{"compound": "α-cristobalite SiO2(101) with 4.9 single silanols per nm²", "system": "band of the torsion of OH bonded to Si (mixed with the bend of SiH bonded to two N and O; the lower in wavenumber of 2 such; one mode per cell) at the reacting site after the step Hf-O-H* + SiH(NMe2)3 → Hf-O-SiH(NMe2)2* + HNMe2 (earlier: HfCl4 binds at O-H and loses Cl as HCl, then H2O replaces the grafted group's Cl with OH, releasing HCl (three times)), 1.6 nm² cell", "method": "r²SCAN+rVV10", "remark": "the product may have lower forms", "share of the named motion in the band [%]": 54}
{"compound": "hydroxylated m-HfO2(-111) (2.3 terminal OH, 2.3 bridging OH and 2.3 H2O nm⁻²)", "system": "reaction O-H* + MoO2Cl2 → O-MoO2Cl* + HCl (first ligand exchange), 1.31 nm² surface cell", "method": "rev-vdW-DF2//r²SCAN+rVV10", "remark": "r2SCAN+rVV10 missed its lab check on barriers; other bonds change too; the saddle covers only part of the step", "activation barrier (from the adsorbed state) [eV]": 0.65, "transition-state energy (relative to the separated reactants) [eV]": -1.21, "reverse barrier (from an intermediate) [eV]": 0.73, "overall barrier (largest rise from any state to a later one, desorption included) [eV]": 0.83}
{"compound": "diamond (C)", "system": "substitutional Co atom, charge -2, spin 3/2, about Td symmetry, nucleus: C with 4 C at 1.52 to 1.54 Å, 5.06 Å from the atom with the most spin, mean of 12 alike", "method": "r²SCAN on HSE06 geometries", "net spin on the atom (in its Voronoi cell) [electrons]": 0.004}
{"compound": "CH3C(O)2CHCO on Rh(100)", "method": "optB88-vdW//rev-vdW-DF2", "remark": "the same calculation in rev-vdW-DF2 missed its lab check", "formation energy (against CH4(g), H2O(g) and H2(g)) [eV]": 3.97}
{"compound": "the reaction Al(Me-amd)I2* → Al(Me-amd)I* + I* on Al/Ir-terminated IrAl(110)", "system": "Me-amd: N,N'-dimethylacetamidinate", "method": "harmonic transition-state theory on optB88-vdW//rev-vdW-DF2", "remark": "the same calculation in rev-vdW-DF2 missed its lab check on barriers; the barrier may be too low, as DFT didn't follow the whole path", "log10 of the backward rate constant in s⁻¹ (300 °C, per site at unit coverages)": 4.3, "log10 of the reaction probability per collision from the gas (300 °C)": 0.0}
{"compound": "freestanding (101)-oriented ZrO2 thin film 8 cation layers thick, cut from the ferroelectric orthorhombic Pca2_1 phase", "system": "polar axis: c, surface substitution: O by NH, 3 per face, cell area: 37 Å²", "method": "r²SCAN+rVV10", "remark": "not checked against measurements; it may have no barrier to the lower form; only metastable", "polar displacement in the film's middle as a share of the bulk's (along the bulk's direction) [%]": 40, "polar displacement of the cations relative to the anions in the film's middle (in-plane magnitude) [Å]": 0.121, "polar displacement of the cations relative to the anions in the film's middle (toward the positive face) [Å]": 0.049}
{"compound": "clean (110) surface of tungsten", "system": "I atom (bonded to Si, and to W of the surface; one of 2 alike) of intact adsorbed SiH2I2, coverage = 0.88/nm2", "method": "RPBE ΔSCF on r²SCAN+rVV10 geometries", "remark": "not checked against measurements; at best metastable, as a reacted form is lower", "core-level I 3d5/2 binding-energy shift (relative to I bonded to Si in gaseous SiH2I2, after adding the adsorbate-free surface's work function) [eV]": -2.24}
{"compound": "Al(dmap)(CH3)* → Al(CH3)* + dmap* on the Al-terminated Ni2Al3(10-11) surface", "system": "dmap: 1-dimethylamino-2-propoxide", "method": "harmonic transition-state theory on r²SCAN+rVV10//rev-vdW-DF2", "remark": "the same calculation in rev-vdW-DF2 missed its lab check on barriers; DFT didn't follow the whole path", "log10 of the forward rate constant in s⁻¹ (200 °C)": 1.7, "log10 of the forward rate constant in s⁻¹ (300 °C)": 3.6, "log10 of the forward rate constant in s⁻¹ (400 °C)": 4.9, "log10 of the backward rate constant in s⁻¹ (300 °C, per site at unit coverages)": 1.0}
{"compound": "SiC", "space_group": "P63mc, No. 186", "system": "interstitial Na at the C core of the basal 90° Shockley partial, 4H polytype, Burgers vector 1/3⟨1-100⟩, line along ⟨11-20⟩, glide plane (0001), core structure: glide set, with the single-period reconstruction, one defect per 12.3 Å of line", "method": "DFT (r2SCAN)", "distance from Na to its nearest atom (in the bulk, charge +1) [Å]": 2.09, "Löwdin charge of Na (in the bulk, charge +1) [e]": 0.82}
{"compound": "pseudomorphic Al0.25Ga0.75N on GaN(0001)", "system": "Ga atom (bonded to 3 N at 1.95 to 2.00 Å; 1.9 Å from the defect's centre; 6.1 Å into the GaN from the interface at the Ga face (0001) of GaN) at an N vacancy (charge 0; spin moment 1 μB; 6.2 Å into the GaN from the interface at the N face (000-1) of GaN) in a stack", "method": "HSE06 ΔSCF", "remark": "atoms' shifts narrowly missed their lab check; one small model of the interface; the alloy is an ordered stand-in; the mean of any spin-split line", "core-level Ga 2p binding-energy shift (relative to the mean line inside the GaN without the defect) [eV]": -0.24}
{"compound": "amorphous In-Zn oxide (In:Zn = 1:2)", "system": "Zn atom (bonded to 4 O at 1.92 to 1.97 Å), defect-free, quenched sample 5", "method": "LAK on r²SCAN geometries", "remark": "such values missed their lab check; a learned potential made the glass", "quadrupole coupling C_Q of ⁶⁷Zn [MHz]": -13.9}
{"compound": "H-covered Si(001)-2×1 with rebonded SB steps", "system": "reaction SiH3(g) + H* → SiH4(g) (abstraction by a radical) at a surface Si atom that is rebonded to a step, 4.73 nm² cell", "method": "r²SCAN+rVV10", "remark": "not checked against measurements", "reaction energy (from the separated reactants to the separated products) [eV]": -0.49, "reaction energy (from the separated reactants to the adsorbed products, before desorption) [eV]": -0.72, "desorption energy of the gaseous product [eV]": 0.24}
{"compound": "gaseous Pd(acac)", "system": "name: (acetylacetonato)palladium", "method": "G0W0@ωB97X-D3(BJ)//ωB97X-D3(BJ)", "remark": "not checked against measurements", "binding energy of occupied level 1 (counted from the highest, with levels of like energy grouped) [eV]": 8.2, "binding energy of occupied level 2 (counted from the highest, with levels of like energy grouped) [eV]": 8.3, "binding energy of occupied level 3 (counted from the highest, with levels of like energy grouped) [eV]": 8.7, "binding energy of occupied level 4 (counted from the highest, with levels of like energy grouped) [eV]": 9.1, "binding energy of occupied level 5 (counted from the highest, with levels of like energy grouped) [eV]": 9.4, "binding energy of occupied level 6 (counted from the highest, with levels of like energy grouped) [eV]": 9.5}
{"compound": "a Si vacancy near the interface of Si2N2O on Si(001)", "system": "0.9 Å into the Si from interface 1, at a site bonded to 2 N + 2 Si, Fermi level at the VBM of Si, against Si", "method": "HISS", "remark": "one site in one model; a nearby site is lower; a lower state of another sort isn't counted; includes a wider rearrangement of the stack; its rebonding leaves an atom further out short of a bond; not checked against measurements", "formation energy (charge +2) [eV]": 3.91, "formation energy (charge -2) [eV]": 7.66}
{"compound": "interstitial H in amorphous In-Ti-O with an In/Ti atomic ratio of 5/1", "method": "hybrid DFT (HSE06)", "remark": "a learned potential made the glass; the activation energy is too high, to judge by measurements on In-Ga-Zn oxides", "standard deviation over samples of the long-range migration barrier from the deepest site (charge +1) [eV]": 0.16}
{"compound": "β-Si3N4", "system": "Rh substitutional on Si, charge -2, spin 3/2, about Cs symmetry, nucleus: Si with 4 N at 1.64 to 1.76 Å, 3.08 Å from the atom with the most spin, mean of 2 alike", "method": "hybrid DFT (HSE06)", "remark": "the isotropic part lacks core polarization", "isotropic ²⁹Si hyperfine coupling a [MHz]": -4.17, "axial ²⁹Si hyperfine coupling b (A∥ = a + 2b) [MHz]": 0.45}
{"compound": "CH3CHCHC(CH3)O on Al/Ru-terminated RuAl(110)", "method": "r²SCAN+rVV10//rev-vdW-DF2", "remark": "the same calculation in rev-vdW-DF2 missed its lab check on binding energies; the slab's lower magnetic state isn't used", "harmonic free energy of adsorption at 10 Pa (200 °C) [eV]": -1.20, "harmonic free energy of adsorption at 10 Pa (300 °C) [eV]": -0.89, "harmonic free energy of adsorption at 10 Pa (400 °C) [eV]": -0.59}
{"compound": "interstitial H in amorphous In-Ga-Zn oxide (In:Ga:Zn = 2:1:1)", "system": "mean over sites", "method": "HSE06 (relaxed in HSE06) + transition-state theory with r²SCAN prefactors", "remark": "a learned potential made the glass; not checked against measurements; in r2SCAN it would probably ionise first at some sites", "log10 of the lowest-barrier hop's rate per second (charge -1, H moves among the metals, at 100 °C)": 2.7}
{"compound": "bare Mo(110)", "system": "Hf atom (bonded to 4 O, and to Mo of the surface) of intact adsorbed Hf(OiPr)4, coverage 0.65 per nm²", "method": "r²SCAN+rVV10", "shortest bond length Hf-O [Å]": 1.93, "longest bond length Hf-O [Å]": 2.15, "bond length Hf-Mo (to the surface) [Å]": 2.83, "height above the adsorbate-free surface's top heavy atom [Å]": 2.5}
{"compound": "freestanding (010)-oriented HfO2 thin film 6 cation layers thick, cut from the ferroelectric orthorhombic Pca2_1 phase", "system": "polar axis c, 2×1 cell, bare, doped with 1 La for Hf and 1 interstitial H per 53 Å² cell, dopants in the outermost cation layer at the face with the higher vacuum level before doping", "method": "one-shot HSE06 on r²SCAN+rVV10 orbitals and geometries", "remark": "the same calculation in r2SCAN+rVV10 missed its lab check", "segregation energy from the film's middle (negative if favorable) [eV per La]": -2.052}
{"compound": "zinc-blende GaAs", "system": "pair made of an As monovacancy and an O substitutional on As, spin state with total moment 0 μB for defect charge +2 and 1 μB for defect charge +1, metastable form of the defect at charge +2", "method": "r²SCAN + one-dimensional multiphonon theory with HSE06 coupling", "remark": "one charge is never the lowest (negative U); one vibration describes it poorly; such values missed their lab check badly, and real capture can be far faster", "direct multiphonon capture cross-section at 300 K (hole capture at charge +1) [cm²]": 9e-17}
{"compound": "diamond-cubic Ge", "system": "pair made of a substitutional C atom and a substitutional C atom, spin state with total moment 0 μB for defect charge -2 and 1 μB for defect charge -3, metastable form of the defect at charge -2", "method": "HISS", "remark": "the pair isn't bound at some charges", "mass-weighted displacement ΔQ between the charge states (-2/-3) [amu^½ Å]": 2.00, "largest displacement of an atom between the charge states (-2/-3) [Å]": 0.10}
{"compound": "ordered Hf0.5Zr0.5O2", "space_group": "Pc, No. 7", "system": "pair made of a Si substitutional on Hf and an Al substitutional on Zr, polar orthorhombic phase, Hf and Zr in alternate (001) planes, charge 0, spin 1/2, about C1 symmetry, nucleus: Si with 6 O at 1.74 to 1.86 Å, part of the defect, 1.79 Å from the atom with the most spin", "method": "r²SCAN on HSE06 geometries", "remark": "a lower, rearranged state exists", "net spin on the atom (in its Voronoi cell) [electrons]": -0.013}
{"compound": "amorphous Ga2O3", "system": "Ga atom (neighbours O at 1.81, 1.92, 1.97 and 2.05 Å; H at 1.70 Å; nearest metal Ga at 3.01 Å; 1.7 Å from the defect) at an O vacancy holding one H (charge 0; as H on metal; the missing O was bonded to 3 Ga; nearest metals Ga at 1.9 Å, Ga at 2.2 Å, Ga at 2.3 Å, Ga at 3.0 Å and Ga at 3.5 Å)", "method": "DFT (r2SCAN)", "remark": "a learned potential made the glass; this form is never the stable one in HSE06", "net s spin on the atom (in its PAW sphere) [electrons]": 0.010, "net p spin on the atom (in its PAW sphere) [electrons]": 0.010, "net d spin on the atom (in its PAW sphere) [electrons]": 0.003}